fluorite CaF₂, F self-interstitial (Fᵢ), energetically preferred configuration in each charge state | HSE (remark: not checked against measurements) | V_rel (q = -1, E_F = VBM) 9.3 Å3 | relaxation volume (charge state -1, electron reservoir at the CBM) -2.9 Å3 | rate of change of the formation energy with equibiaxial tensile strain in (001), charge -1, Fermi level at the top of the valence band -71 meV/% | formation energy change per unit tensile strain under [110] uniaxial stress, q = -1, E_F at the valence band maximum -18 meV/%